We ran r²SCAN on Sr3Ni2H9 (space group P-3m1, No. 164) (remark: the crystal is unstable) and found that its decomposition energy per H2 released is -0.02 eV per molecule.
When Li2MgH4 (space group Pbam, No. 55) is calculated with r²SCAN (remark: the crystal is unstable), the decomposition energy per H2 released is 0.66 eV per molecule.
We ran r²SCANh on Na2PdH4 (space group I4/mmm) (species: H2, start: crystal) and found that its decomposition energy per H2 released is 0.64 eV per molecule and its mass of H2 liberated in step 1 per unit mass of starting material is 1.29 %.
We ran r²SCAN+rVV10 on KNa2Mg2H7 (space group I4/mmm, No. 139) (remark: the crystal is unstable) and found that its decomposition energy per H2 released is 0.79 eV per molecule.